crystal; case; functional; remark; result
clean TiN(100) surface; "reaction MoO2Cl2 → MoO2Cl* + Cl* at a full inhibitor layer of hexafluoroacetylacetone (enol) (bound by Hhfac → C5HO2F6* + ½ H2; 2.8 per nm²), 1.78 nm² surface unit cell"; rev-vdW-DF2//r2SCAN+rVV10; not checked against measurements; reaction energy from the separated reactants to the adsorbed products 0.62 eV
dissociation of adsorbed CH3NH into adsorbed CH2NH and H on the Al/Ni-terminated NiAl(110) surface; -; optB88-vdW//rev-vdW-DF2; not checked against measurements; reaction energy for separately adsorbed reactants and products 0.45 eV
SiHF2* → SiHF* + F* on the Si-terminated tetragonal WSi2(112) surface; -; RPBE//rev-vdW-DF2; "not checked against measurements; the surface itself rearranges"; reaction energy for separately adsorbed reactants and products -0.08 eV
the reaction CH3CNHC* → CH3CNC* + H* on Ru(0001); -; rev-vdW-DF2; not checked against measurements; reaction energy for separately adsorbed reactants and products -0.15 eV
surface reaction between MoO2Br2* and Si(CH3)3* giving MoO2Br* and SiBr(CH3)3* on molybdenum (110); -; optB88-vdW//rev-vdW-DF2; this method puts whole depositions too far uphill; reaction energy for separately adsorbed reactants and products 1.36 eV
formation of CH2C* and C* from CH2CC* on the Mo/N-terminated (001) facet of β-phase Mo2N; -; rev-vdW-DF2; "not checked against measurements; the program warned about an electronic state"; reaction energy for separately adsorbed reactants and products -0.71 eV
elementary step CH3OH* + * → CH3* + OH* on W(110); -; optB88-vdW//rev-vdW-DF2; not checked against measurements; reaction energy for separately adsorbed reactants and products -1.73 eV
methylated amorphous SiO2 with 2.8 Si-CH3/nm² and 1.4 OH/nm² (model of SiOCH); reaction O-H* + TiBr4 → O-TiBr3* + HBr, 1.45 nm² surface unit cell; rev-vdW-DF2//r2SCAN+rVV10; "not checked against measurements; one patch of a glass that a learned potential made; the slab may have a lower form"; "reaction energy from the separated reactants to the adsorbed products -0.46 eV; overall reaction energy, separated reactants to separated products -0.17 eV; reaction energy including product desorption, relative to the separated reactants, with the surface annealed -0.27 eV; E_des of the gaseous product 0.29 eV"
the reaction CH2C* + O* → CHC* + OH* on Cu(111); -; rev-vdW-DF2; not checked against measurements; reaction energy for separately adsorbed reactants and products -0.23 eV
the reaction Al(CH3CH(CH2)CH3)3F* → Al(CH3CH(CH2)CH3)2F* + CH3CH(CH2)CH3* on Al-terminated RuAl(100); -; RPBE//rev-vdW-DF2; this method puts whole depositions too far uphill; reaction energy for separately adsorbed reactants and products -0.27 eV
the reaction Hf(cyclo[CCHCHCHCH])* → Hf* + cyclo[CCHCHCHCH]* on Si-terminated HfSi(210) (axes b < c < a); -; rev-vdW-DF2; this method puts whole depositions too far uphill; reaction energy for separately adsorbed reactants and products 1.18 eV
reaction NbCp(CO)* → Nb(Cp)* + CO* on Si-terminated NbSi2(10-12); -; rev-vdW-DF2; "this method puts whole depositions too far uphill; the surface itself rearranges"; reaction energy for separately adsorbed reactants and products -0.18 eV